Calculated properties

## AgZnInTe₃ [No. 8], (010) surface, t_film = 4.5 Å
DFT-HSE06 results
calculated minimum direct band gap: 2.317 eV

## Ru₂RhCo₂Al₅ [No. 6]
DFT-PBEsol results
calculated bandgap: 0.00 eV